Simulation summary

| Formula | Space group | Case | Functional | Remark | Result |
|---|---|---|---|---|---|
| InGaZnO4 | P2/m | N on O's site next to Sn on Ga's site, with its cations ordered, on the O site with 2 Ga + 2 Zn neighbours at a mean 2.03 Å, net spin 1 μB at charge +3 and 0 μB at charge +2 | DFT (r2SCAN) | one charge is never the lowest (negative U); the pair isn't bound at some charges; one charge would lose its carrier to a band; from an extrapolated curve; such values missed their lab check | relaxation energy (charge +3, from the geometry of charge +2) 0.88 eV; Huang Rhys factor (charge +3, from the geometry of charge +2) 26 |
| zircon-type HfSiO4 | - | Cu on the Hf site, overall spin moment 2 μB when the defect charge is -1, 1 μB when it is -2 | DFT (r2SCAN) | such values missed their lab check | relaxation energy (charge -1, from the geometry of charge -2) 0.94 eV; Huang Rhys factor (charge -1, from the geometry of charge -2) 22; effective phonon energy (charge -1, along the -1/-2 configuration coordinate) 34 meV; relaxation energy (charge -2, from the geometry of charge -1) 1.00 eV; Huang Rhys factor (charge -2, from the geometry of charge -1) 32; effective phonon energy (charge -2, along the -1/-2 configuration coordinate) 24 meV |